Computed values

Q: What does DFT-r2SCAN give for SnAuHf<sub>6</sub> (Pm-3, No. 200)?
A: The ε<sub>1</sub> at 633 nm is -14 and the imaginary part of the dielectric function at 633 nm is 25.